| crystal | symmetry | case | theory | result |
|---|---|---|---|---|
| NbMoW5 | Cm, no. 8 | - | PET-MAD-S 1.6 (machine-learned potential) | V/N 16 A^3/atom |
| ZrAu3 | Pmmn, no. 59 | neutral gold self-interstitial, 32-site supercell | optB88-vdW | mean density of states in a window of roughly ±0.4 eV centred on EF 0.409 states/eV per atom |